Simulation summary

[optPBE-vdW] orthorhombic Ga2NSb [Pmc2_1], -1.2% axial strain in the [100] direction: average volume per atom = 19.6 Å³/atom